Computed values

ordered Cs0.5Na0.5MgSb0.25As0.75 (I4mm, No. 107), biaxially strained by -3.6% in the (001) plane; DFT (r2SCAN); min. optical phonon freq. at Γ (imag. as negative) 53.49 cm^-1; direction-averaged optical dielectric constant 6.269; directionally averaged long-wavelength refractive index 2.504
ScSn (Cmcm); PET-OMAD-S (machine-learned potential); min. optical phonon freq. at Γ (imag. as negative) 72.90 cm^-1
ZnCu6Si (P-6m2, No. 187); DFT-PBEsol; min. optical phonon freq. at Γ (imag. as negative) 95.55 cm^-1; phonon contribution to the basal-plane electrical resistivity at room temperature 7.878 μΩ-cm; 300 K lattice-scattering resistivity along c 4.812 μΩ-cm; electron-phonon coupling constant λ 0.272; electronic MFP λe (T = 300 K) 15.06 nm
SrAgNiZn (R3m, No. 160); DFT-PBEsol; min. optical phonon freq. at Γ (imag. as negative) 52.87 cm^-1
LaZnPO (R-3m, No. 166); MACE-MPA-0 (machine-learned potential); min. optical phonon freq. at Γ (imag. as negative) 71.42 cm^-1
I2Br (C2, No. 5), uniaxial strain ∥ [010]: +1%; rVV10; min. optical phonon freq. at Γ (imag. as negative) 26.37 cm^-1
Ba2ScLiO4 (P4/mmm, No. 123); r2SCAN+D3(BJ)-ATM; min. optical phonon freq. at Γ (imag. as negative) 74.34 cm^-1; direction-averaged optical dielectric constant 3.944; directionally averaged long-wavelength refractive index 1.986; birefringence Δn (ne − no) -0.113
HfRuN (P4/nmm, No. 129); PET-MAD-S 1.6 (machine-learned potential); min. optical phonon freq. at Γ (imag. as negative) 92.13 cm^-1
MoS2 (R-3m, No. 166); r2SCAN+rVV10; min. optical phonon freq. at Γ (imag. as negative) 207.6 cm^-1
ZrAgIn2 (P4/mmm, No. 123); DFT (r2SCAN); min. optical phonon freq. at Γ (imag. as negative) 86.78 cm^-1
Ti2CoAl3 (R-3m, No. 166), at a pressure of 2 GPa; SevenNet-l3i5 (machine-learned potential); min. optical phonon freq. at Γ (imag. as negative) 60.11 cm^-1
CaNiGa6 (P4/mmm, No. 123); MACE-MPA-0 (machine-learned potential); min. optical phonon freq. at Γ (imag. as negative) 49.08 cm^-1